DFT results

## Cu(111) (clean surface), tricarbonyl(trimethylenemethane)ruthenium adsorbed on a full inhibitor layer of 1-hexene (bound by BuCHCH2 → C6H11* + ½ H2; 2.7 per nm²), 1.48 nm² cell
optB88-vdW//r²SCAN+rVV10 results
remark: not checked against measurements
adsorption energy for molecular (undissociated) adsorption, negative if favourable: -0.91 eV

## TiN(100) (clean surface), tricarbonyl(trimethylenemethane)ruthenium adsorbed on a full inhibitor layer of imidazole (bound by imidazole → C3H3N2* + ½ H2; 3.9 per nm²), less one molecule per cell,, 1.78 nm² cell
optB88-vdW//r²SCAN+rVV10 results
remark: not checked against measurements
adsorption energy for molecular (undissociated) adsorption, negative if favourable: -1.40 eV

## Ru(0001) (clean surface), bis(cyclopentadienyl)dimethylhafnium adsorbed on a full inhibitor layer of butanal (bound by butanal → C4H7O* + ½ H2; 3.8 per nm²), 1.57 nm² cell
rev-vdW-DF2//r²SCAN+rVV10 results
remark: not checked against measurements
adsorption energy for molecular (undissociated) adsorption, negative if favourable: -0.61 eV

## amorphous SiO2 with 4.1 OH per 100 Å² of surface, H2 adsorbed on a full inhibitor layer of butyltrihydroxysilane (bound by Si(nBu)(OH)3 + H* → SiC4H11O2* + H2O; 2.8 per nm²), 1.45 nm² cell
r²SCAN+rVV10 results
remark: this method missed its lab check on layers' densities and losses; one patch of a glass that a learned potential made; the slab has a lower form
adsorption energy for molecular (undissociated) adsorption, negative if favourable: -0.07 eV

## W(110) (clean surface), H2O adsorbed on a full inhibitor layer of C6H6 (bound by C6H6 → C6H5* + ½ H2; 2.7 per nm²), 1.48 nm² cell
optB88-vdW//r²SCAN+rVV10 results
remark: r2SCAN+rVV10 missed its lab check on layers' densities and losses; includes a rearrangement of the surface
adsorption energy for molecular (undissociated) adsorption, negative if favourable: -0.26 eV

## amorphous HfO2 with 6.7 OH per 100 Å² of surface, tris(methylcyclopentadienyl)yttrium adsorbed on a full inhibitor layer of butanethiol (bound by BuSH + OH* → C4H9S* + H2O; 3.3 per nm²), 1.19 nm² cell
optB88-vdW//r²SCAN+rVV10 results
remark: not checked against measurements; crowded by its periodic images; one patch of a glass that a learned potential made
adsorption energy for molecular (undissociated) adsorption, negative if favourable: -1.26 eV

## hydroxylated monoclinic ZrO2(-111), with 4.5 bridging OH per nm², H2O adsorbed on a full inhibitor layer of ethanol (bound by EtOH + OH* → C2H5O* + H2O; 4.5 per nm²), 1.33 nm² cell
ωB97M-V//r²SCAN+rVV10 results
remark: r2SCAN+rVV10 missed its lab check on layers' densities and losses
adsorption energy for molecular (undissociated) adsorption, negative if favourable: -1.23 eV

## AlN(0001), with NH2 on three in four of the top Al atoms and NH3 on the rest, carrying the product of Mo(cht)(CO)3 → Mo(cht)(CO)2* + CO, H2 adsorbed, 1.00 nm² cell
r²SCAN+rVV10 results
remark: not checked against measurements; the polar slab has an unscreened field
adsorption energy for molecular (undissociated) adsorption, negative if favourable: -0.08 eV

## (110)-oriented Mo with a (2×1) superstructure of O in threefold hollows (one O per two surface Mo atoms), tricarbonyl(trimethylenemethane)ruthenium adsorbed on a full inhibitor layer of (dimethylamino)trimethylsilane (bound by SiMe3(NMe2) → SiC3H9* + C2H6N*; 1.1 per nm²), 1.82 nm² cell
r²SCAN+rVV10 results
remark: not checked against measurements
adsorption energy for molecular (undissociated) adsorption, negative if favourable: -0.70 eV

## β-Si3N4(0001) with 6.0 OH and 6.0 NH per nm², carrying the product of O-H* + Ru(EtCp)(dmpd) → O-Ru(EtCp)* + Hdmpd, H2 adsorbed, 1.50 nm² cell
ωB97M-V//r²SCAN+rVV10 results
remark: not checked against measurements; includes a rearrangement of the surface; the reference surface relaxed to a lower form; the slab has a lower form
adsorption energy for molecular (undissociated) adsorption, negative if favourable: -0.52 eV